First-principles data

## aq. reaction producing HCl + Si(NH2)(SiH3)3 from NH3 + SiCl(SiH3)3, 1 mol dm⁻³ in pure water, undissociated forms, no explicit solvent
ωB97M-V/C-PCM//B3LYP-D4 results
remark: checked against only a few measurements
free energy of reaction ΔGr (T = 25 °C): 55.8 kJ/mol

## Σ11 (332)[1-10] symmetric tilt grain boundary in CsCl-type NiAl
r²SCAN results
minimum Al–Al separation: 2.80 Å
shortest aluminum-nickel distance: 2.35 Å
minimum Ni–Ni separation: 2.45 Å